Calculated properties

[PET-OMat-S (machine-learned potential)] Sc5Ru4In in P4/mmm: lowest optical phonon frequency at Γ (imaginary shown as negative) = 47.19 1/cm
[SCAN+rVV10] NiW in Pm-3m, on the lattice of NiMn: average DOS within approximately ±0.2 eV of the Fermi level = 1.201 states/eV per atom, mean carrier speed at the Fermi energy = 3.537 10⁵ m/s, maximum atom-resolved spin moment = 0.009 μB
[PBEsol] PdAgZnAl in P42/mmc: average volume per atom = 14.6 Å^3/atom
[r2SCAN] Ba3HfZr2P6 in C2/m: average volume per atom = 24.9 Å^3/atom